Calculated properties

Formula & Case & Method & Remark & Result \\
\hline
amorphous Al$_{2}$O$_{3}$ surface with 7.2 F atoms per nm² & reaction Hf(NEtMe)4 → Hf(NEtMe)3* + NEtMe* (Hf(NEtMe)4 = tetrakis(ethylmethylamido)hafnium), lateral cell area: 2.22 nm² & rev-vdW-DF2//r2SCAN+rVV10 & r2SCAN+rVV10 missed its lab check on barriers; one patch of a glass that a learned potential made; the slab has a lower form & E$_{TS}$ relative to the separated reactants -1.81 eV \\
amorphous HfO$_{2}$ with 6.7 OH/nm² & reaction Hf(NMe2)4 → HfC8H24N4(H)* (in which the surface's O-H bond parts, with what it took from the surface in brackets; Hf(NMe2)4 = tetrakis(dimethylamido)hafnium) at a full inhibitor layer of CF3C2H4SH (bound by CF3C2H4SH + OH* → C3H4SF3* + H2O; 3.3 per nm²), lateral cell area: 1.19 nm² & r2SCAN+rVV10 & not checked against measurements; from a constrained structure, not a true saddle; one patch of a glass that a learned potential made & E$_{TS}$ relative to the separated reactants -0.63 eV; activation barrier from the adsorbed state 0.17 eV \\
non-crystalline Si$_{3}$N$_{4}$ with 4.3 surface NH$_{2}$ and 4.3 surface NH per square nanometer & reaction N-H* + MoO2Cl2 → N-MoO2Cl* + HCl at a full inhibitor layer of octylphosphonic acid (bound by OctPO3H2 + NH2* → PC8H18O3* + NH3; 4.3 per nm²), less one molecule per cell,, lateral cell area: 1.16 nm² & rev-vdW-DF2//r2SCAN+rVV10 & not checked against measurements; an unconfirmed saddle; its edge-sharing tetrahedra may be unusually reactive; one patch of a glass that a learned potential made; the reference layer relaxed to a lower form; the slab has a lower form & E$_{TS}$ relative to the separated reactants 1.01 eV; activation barrier from the adsorbed state 1.45 eV \\
amorphous SiO$_{2}$ with 4.1 OH/nm² & reaction O-H* + HfCl4 → O-HfCl3* + HCl at a full inhibitor layer of (dimethylamino)dimethyl(3,3,3-trifluoropropyl)silane (bound by SiMe2(C2H4CF3)(NMe2) + H* → SiC5H10F3* + C2H7N; 2.1 per nm²), lateral cell area: 1.45 nm² & r2SCAN+rVV10 & not checked against measurements; one patch of a glass that a learned potential made; the slab has a lower form & E$_{TS}$ relative to the separated reactants 0.19 eV; activation barrier from the adsorbed state 0.87 eV; increase in TS energy caused by the inhibitor, relative to the uninhibited surface, each at its best site 0.92 eV; final-state energy with products adsorbed, relative to reactants at infinite separation -0.10 eV; E(separated products) − E(separated reactants) 0.15 eV \\
Cu(111) (clean surface) & reaction Ir(MeCp)(chd) → Ir(chd)* + MeCp* (Ir(MeCp)(chd) = (1,3-cyclohexadiene)(methylcyclopentadienyl)iridium) at a full inhibitor layer of aniline (bound by aniline → C6H6N* + ½ H2; 5.4 per nm²), less one molecule per cell,, lateral cell area: 1.48 nm² & optB88-vdW//r2SCAN+rVV10 & not checked against measurements; a surface atom is drawn up, over an unknown barrier; from a constrained structure, not a true saddle; the inhibitors move aside, over an unknown barrier & E$_{TS}$ relative to the separated reactants 2.21 eV; activation barrier from the adsorbed state 3.00 eV; increase in TS energy caused by the inhibitor, relative to the uninhibited surface, each at its best site 2.16 eV \\
bare (100) face of TiN & reaction [CH3O3S]* + MoCl5 → Cl* + [CH3O3S]MoCl4* at a full inhibitor layer of methanesulfonic acid (bound by MeSO3H → CH3SO3* + ½ H2; 5.6 per nm²), lateral cell area: 1.78 nm² & rev-vdW-DF2//r2SCAN+rVV10 & not checked against measurements; from a constrained structure, not a true saddle & E$_{TS}$ relative to the separated reactants 3.86 eV \\
W(110) (clean surface) & reaction HfI4 → HfI3* + I* at a full inhibitor layer of aniline (bound by aniline → C6H6N* + ½ H2; 2.7 per nm²), lateral cell area: 1.48 nm² & optB88-vdW//r2SCAN+rVV10 & not checked against measurements; a higher saddle may lie on the way & E$_{TS}$ relative to the separated reactants -0.77 eV; activation barrier from the adsorbed state 0.27 eV; increase in TS energy caused by the inhibitor, relative to the uninhibited surface, each at its best site 3.70 eV \\
amorphous WO$_{3}$ with 4.1 OH/nm² (model of the native oxide on W) & reaction O-[C5H13O2Si]* + MoO2Cl2 → O-MoOCl2(O[C5H13O2Si])* at a full inhibitor layer of trimethoxy(propyl)silane (bound by Si(nPr)(OMe)3 + H* → SiC5H13O2* + CH4O; 2.0 per nm²), less one molecule per cell,, lateral cell area: 1.46 nm² & HSE06-D3(BJ)//r2SCAN+rVV10 & not checked against measurements; from a constrained structure, not a true saddle; one patch of a glass that a learned potential made & E$_{TS}$ relative to the separated reactants 0.92 eV; activation barrier from the adsorbed state 1.81 eV \\
bare Ru(0001) & reaction [C5H7O2]* + Ru(tmm)(CO)3 → [C5H7O2]Ru(tmm)(CO)2* + CO (Ru(tmm)(CO)3 = tricarbonyl(trimethylenemethane)ruthenium) at a full inhibitor layer of acetylacetone (enol) (bound by Hacac → C5H7O2* + ½ H2; 2.5 per nm²), less one molecule per cell,, 1.57 nm² cell & optB88-vdW//r2SCAN+rVV10 & not checked against measurements; a higher saddle may lie on the way; the top may be a constrained point on the way into the layer & E$_{TS}$ relative to the separated reactants -0.04 eV \\
Mo(110) (clean surface) & reaction Hf(MeCp)2Me2 → Hf(MeCp)2Me* + Me* (Hf(MeCp)2Me2 = dimethylbis(methylcyclopentadienyl)hafnium), lateral cell area: 1.12 nm² & r2SCAN+rVV10 & this method missed its lab check on barriers; from a constrained structure, not a true saddle & E$_{TS}$ relative to the separated reactants -1.42 eV \\
OH-terminated a-MoO$_{3}$ (4.1 OH/nm²) as a model for molybdenum native oxide & reaction O-H* + MoCl5 → O-MoCl4* + HCl at a full inhibitor layer of (dimethylamino)trimethylsilane (bound by SiMe3(NMe2) + H* → SiC3H9* + C2H7N; 2.7 per nm²), less one molecule per cell,, lateral cell area: 1.46 nm² & rev-vdW-DF2//r2SCAN+rVV10 & not checked against measurements; from a constrained structure, not a true saddle; one patch of a glass that a learned potential made; the products lie above the transition state & E$_{TS}$ relative to the separated reactants -0.39 eV; increase in TS energy caused by the inhibitor, relative to the uninhibited surface, each at its best site -0.18 eV \\
Pt(111) (clean surface) & reaction Ru(cymene)(chd) → C16H21Ru* + H* (by C-H scission; Ru(cymene)(chd) = (1,3-cyclohexadiene)(p-cymene)ruthenium), lateral cell area: 1.07 nm² & RPBE//r2SCAN+rVV10 & r2SCAN+rVV10 missed its lab check on barriers; a higher saddle may lie on the way; crowded by its periodic images; its electronic state is in doubt & E$_{TS}$ relative to the separated reactants 1.79 eV \\
Co(0001) (clean surface) & reaction Ru(tmm)(CO)3 → Ru(tmm)(CO)2* + CO* (Ru(tmm)(CO)3 = tricarbonyl(trimethylenemethane)ruthenium) at a full inhibitor layer of butylphosphonic acid (bound by BuPO3H2 → PC4H10O3* + ½ H2; 5.4 per nm²), less one molecule per cell,, lateral cell area: 1.47 nm² & rev-vdW-DF2//r2SCAN+rVV10 & not checked against measurements; the inhibitors move aside, over an unknown barrier; the top may be a constrained point on the way into the layer & E$_{TS}$ relative to the separated reactants 4.19 eV; increase in TS energy caused by the inhibitor, relative to the uninhibited surface, each at its best site 6.59 eV \\
bare cubic TaN(100), distorted & reaction MoCl5 → MoCl4* + Cl* at a full inhibitor layer of butylphosphonic acid (bound by BuPO3H2 → PC4H10O3* + ½ H2; 5.2 per nm²), less one molecule per cell,, 1.54 nm² cell & optB88-vdW//r2SCAN+rVV10 & not checked against measurements; its electronic state is in doubt; the ideal slab's distortion is peculiar to this cell; the reference layer relaxed to a lower form; the top may be a constrained point on the way into the layer & E$_{TS}$ relative to the separated reactants -1.06 eV; increase in TS energy caused by the inhibitor, relative to the uninhibited surface, each at its best site 5.68 eV \\
silicon (100)-(2×1) surface in which every dimer carries one NH$_{2}$ group and one hydrogen atom (NH$_{2}$ always on the same side of the row) & reaction [C4H9S]* + Ru(EtCp)2 → EtCp* + [C4H9S]Ru(EtCp) (Ru(EtCp)2 = bis(ethylcyclopentadienyl)ruthenium) at a full inhibitor layer of butanethiol (bound by BuSH + NH2* → C4H9S* + NH3; 3.4 per nm²), less one molecule per cell,, lateral cell area: 1.18 nm² & HSE06-D3(BJ)//r2SCAN+rVV10 & not checked against measurements; a higher saddle may lie on the way; from a constrained structure, not a true saddle & E$_{TS}$ relative to the separated reactants 2.80 eV \\
wurtzite-type CoO(0001) surface with a bridging OH coverage of 5.7 nm⁻² (model of the native oxide of Co) & reaction MoO2Cl2 → MoO2Cl* + Cl* at a full inhibitor layer of acetylacetone (enol) (bound by Hacac + OH* → C5H7O2* + H2O; 2.8 per nm²), lateral cell area: 1.40 nm² & optB88-vdW//r2SCAN+rVV10 & not checked against measurements; a lower path may exist; from a constrained structure, not a true saddle; its electronic state is in doubt; the top may be a constrained point on the way into the layer; this method nearly closes the oxide's gap & E$_{TS}$ relative to the separated reactants -0.80 eV; increase in TS energy caused by the inhibitor, relative to the uninhibited surface, each at its best site 1.47 eV \\